First-principles data

Formula & Case & Method & Remark & Result \\
\hline
reaction SiH2* → SiH* + H* on Si-terminated ZrSi2(021) (axes c < a < b) & - & optB88-vdW//rev-vdW-DF2 & the same calculation in rev-vdW-DF2 missed its lab check & activation barrier relative to the adsorbed reactant 0.30 eV \\
bare (110)-oriented molybdenum surface & C atom (bonded to H, 2 C and Mo, and to Mo of the surface; C-C 1.44 to 1.48 Å, C-Mo 2.40 Å, C-surface Mo 2.55 Å; one of 2 alike) of intact adsorbed Mo(C6H6)2, 0.89 nm⁻² coverage & PBEsol ΔSCF on r2SCAN+rVV10 geometries & its lab check passed, but had no case like this; partly dissociated, with a bond stretched by over 18%; at best metastable, as a reacted form is lower & C 1s core-level binding energy relative to E_F (calibrated against one experimental peak) 284.58 eV \\
gas-phase dissociative electron attachment e⁻ + MoO2Cl(OtBu) → MoO2Cl + OtBu⁻ & - & ωB97M-V//ωB97X-D3(BJ) & not checked against measurements & 0 K thermochemical threshold energy 2.49 eV \\
clean α-Al2O3(0001) & N atom (bonded to H and 2 Si, and to Al of the surface) of intact adsorbed SiMe3(NHSiMe3), 0.73 nm⁻² coverage & PBEsol ΔSCF on r2SCAN+rVV10 geometries & not checked against measurements & core-level N 1s binding-energy shift (relative to N bonded to H and 2 Si in gaseous SiMe3(NHSiMe3)) 1.21 eV \\
hydroxylated monoclinic ZrO2(-111), with 4.5 bridging OH per nm² & band of the umbrella of CH3 bonded to Si (3 modes per cell) at the reacting site after the step O-H* + SiMe3(NMe2) → O-SiMe3* + HNMe2, 1.3 nm² cell & r2SCAN+rVV10 & not checked against measurements; the product may have lower forms & per-cell infrared absorption intensity for light polarized normal to the surface 18 km/mol \\
amorphous In-Ga-Zn oxide (In:Ga:Zn = 2:3:1) & O atom (neighbours Ga at 1.87 Å (which has 4 O), Ga at 1.88 Å (4 O), Zn at 2.03 Å (4 O); 2.4 Å from the defect) at interstitial H (charge 0; as H on metal; nearest metals Zn at 1.8 Å, Ga at 2.2 Å, In at 2.5 Å, Ga at 3.2 Å and Ga at 3.4 Å) & r²SCAN & a learned potential made the glass; the structure isn't a minimum in HSE06; this form is never the stable one in HSE06 & spin-up minus spin-down s-electron count in the atomic PAW sphere 0.003 electrons; p contribution to the atom's net spin in its projector augmented-wave (PAW) sphere 0.045 electrons \\
clean RuAl(110) & surface Ru atom (bonded to 6 Al and 4 Ru, and to 2 O and Ru of the adsorbate; 0.1 Å above the adsorbate-free surface's top heavy atom; one of 2 alike) beside intact adsorbed RuO4, 1.00 nm⁻² coverage & r2SCAN on r2SCAN+rVV10 geometries & partly dissociated, with a bond stretched by over 18%; at best metastable, as a reacted form is lower & ground-state Bader charge of Ru -0.77 e; Bader charge of Ru with the core hole (hole charge included) -0.80 e \\
Br + Kr system (two neutral atoms in free space) & head-on approach along the lowest potential curve found, at the stated c.m. energy & scalar-relativistic CCSD(T) & not checked against measurements & distance of closest approach at 1 eV 2.435 Å; distance of closest approach at 3 eV 2.139 Å; distance of closest approach at 10 eV 1.795 Å; distance of closest approach at 30 eV 1.462 Å; distance of closest approach at 100 eV 1.138 Å; distance of closest approach at 300 eV 0.860 Å \\